We ran r2SCAN meta-GGA on V1 W3 (110) (Fm3̄m) (4.4 Å slab) and found that its mean nearest-neighbor separation is 2.562 angstrom, its slab thickness between the outermost nuclei is 2.076 angstrom and its minimum atomic pair distance r_min is 2.552 angstrom. When the (001) surface of Pt6Pd5Ga (Immm) (17.5 Å film) is calculated with DFT (PBEsol), the DOS within ~0.2 eV of EF is 1.373 states/eV per atom. When Re substituting for Mo (site 2 of 3) in NbVMo6 (P4/mmm) (1 in 24) is calculated with MACE-MPA-0 (machine-learned potential), the substitution energy is -0.11 eV. We ran SG4 on a slab cut parallel to the (111) plane of Ag3 In8 Zn1 (thickness ≈ 11 Å, Sn substituted for the outermost In) and found that its DOS within ~0.2 eV of EF is 0.474 states/eV per atom. We ran rMS-RPBEl on Ba3 Ge4 Ir4 (I4̄2m) and found that its DOS within ~0.4 eV of EF is 0.529 states/eV per atom. We ran MS-PBEl on a neutral S vacancy (3-fold site) in Al1 In1 S2 (Pnma) (vs. pure elements, 32 atoms/cell) (remark: doubtful: it includes the strain energy of another functional's geometry) and found that its formation enthalpy is 3.52 eV. We ran SevenNet-0 (machine-learned potential) on YHOSe (P21/m) and found that its formation energy is -2.02 eV per atom. When Bi on the Si site in Co2 Hf1 Si2 (I4/mmm) (1 of 10 replaced) is calculated with BLYP, the DOS within ~0.4 eV of EF is 0.621 states/eV per atom. When Nb2 Si6 W1 (C222) is calculated with HSEsol, the DOS within ~0.4 eV of EF is 0.217 states/eV per atom, the G_Hill is 174.3 GPa, the Hill Young's modulus EH is 412.4 GPa, the ν_VRH is 0.183, the polycrystalline longitudinal sound velocity is 7.907 km/s and the aggregate shear-wave velocity VS is 4.925 km/s. When Al1 La2 Si1 (010) (Amm2) (9.0 Å slab) is calculated with HISS+SOC, the calculated energy band gap is 0.00 eV. When Fe1 Mn1 Si2 Y1 (100) (I4̄m2) (3.8 Å slab) is calculated with DFT-LDA, the vacuum work function is 3.90 eV. When α-Ga4GeO8 (C2/m) is calculated with CAM-B3LYP, the calculated maximum gap around the Fermi energy is 7.460 eV and the calculated E_gap (HOMO-LUMO) is 7.460 eV.